Calculated properties

Within DFT (r2SCAN), tetragonal Fe₂NbP₂ (No. 139) is found to have a shear modulus G of 110 GPa and a Young's modulus of elasticity of 287 GPa.

Within DFT (r2SCAN), hexagonal CdSrGe (No. 194) is found to have a shear modulus G of 33.8 GPa and a Young's modulus of elasticity of 81 GPa.

orthorhombic V₃SiB₅ (No. 63) was studied in DFT (PBE), where its shear modulus G equals 218 GPa and its Young's modulus of elasticity equals 511 GPa.

cubic ReCrCa₂O₆ (No. 225) was studied in DFT (r2SCAN), where its shear modulus G equals 87 GPa and its Young's modulus of elasticity equals 228 GPa.

Within DFT (r2SCAN), hexagonal InSc₂ (No. 194) is found to have a shear modulus G of 42 GPa and a Young's modulus of elasticity of 106 GPa.

cubic SnPbTh₆C₂ (No. 225) was studied in DFT (r2SCAN), where its shear modulus G equals 50.2 GPa and its Young's modulus of elasticity equals 127 GPa.

trigonal MnCrAs₂ (No. 164) was studied in DFT (r2SCAN), where its shear modulus G equals 49 GPa and its Young's modulus of elasticity equals 122 GPa.

Within DFT (r2SCAN), tetragonal AlCuNbH (No. 129) is found to have a shear modulus G of 69 GPa and a Young's modulus of elasticity of 181 GPa.

Within DFT (r2SCAN), orthorhombic AlGaHf (No. 74) is found to have a shear modulus G of 96 GPa and a Young's modulus of elasticity of 231 GPa.

tetragonal CuEuAs (No. 109) was studied in DFT (r2SCAN), where its shear modulus G equals 47 GPa and its Young's modulus of elasticity equals 115 GPa.

Within DFT (r2SCAN), O3-ScNaO₂ is found to have a shear modulus G of 79.5 GPa and a Young's modulus of elasticity of 194 GPa.

tetragonal Al₃Ag₇Li₂ (No. 139) was studied in DFT (r2SCAN), where its shear modulus G equals 30 GPa and its Young's modulus of elasticity equals 81 GPa.

trigonal InBaGeH (No. 156) was studied in DFT (r2SCAN), where its shear modulus G equals 32.7 GPa and its Young's modulus of elasticity equals 78 GPa.

cubic PtSbI (No. 216) was studied in r2SCAN+rVV10, where its shear modulus G equals 12 GPa and its Young's modulus of elasticity equals 32 GPa.

Within DFT (PBE), Ta3Ir2Be7 (R-3m) is found to have a shear modulus G of 55.2 GPa and a Young's modulus of elasticity of 150 GPa.

Within r2SCAN+rVV10, trigonal Al₂MgGe₂N₄ (No. 164) is found to have a shear modulus G of 56.2 GPa and a Young's modulus of elasticity of 134 GPa.